First-principles data

At the optB86b-vdW on r2SCAN geometries level, interstitial vanadium diffusion in WSi2 (I4/mmm, tetragonal) (remark: not checked against measurements; may not be converged with the cell's size) shows a formation energy of the highest transition state for V migration, referenced to bulk V of 7.11 eV.